DFT results

1. trigonal AlGaBN$_3$ (space group #156), at 12 GPa: r²SCAN calculated E$_g$ 3.44 eV